[HSE] zinc-blende GaP (F-43m), S-O pair (S_P–O_P), charge state +1, total spin 1/2, point group approx. Cs (remark: this charge is never the stable one): sum of Ga atomic spin populations = 0.57 electrons, sum of O atomic spin populations = 0.10 electrons, sum of P atomic spin populations = 0.27 electrons, sum of S atomic spin populations = 0.06 electrons
[DD-PBE0 on HSE06 geometries] wurtzite GaN (P63mc), In on Ga's site next to Li on Ga's site, charge -1, spin 1/2, about Cs symmetry: sum of Ga atomic spin populations = -0.02 electrons, sum of In atomic spin populations = 0.00 electrons, sum of Li atomic spin populations = 0.02 electrons, sum of N atomic spin populations = 1.00 electrons
[PBEsol on HSE06 geometries] beta-Ga2O3 (C2/m), Sn-Li pair (Sn_Ga–Li_Ga), charge +1, spin 1, on the Ga site with 4 O at a mean 1.84 Å and the Ga site with 6 O at a mean 2.00 Å, about Cs symmetry: sum of Ga atomic spin populations = -0.03 electrons, sum of Li atomic spin populations = -0.01 electrons, sum of O atomic spin populations = 2.04 electrons, sum of Sn atomic spin populations = 0.00 electrons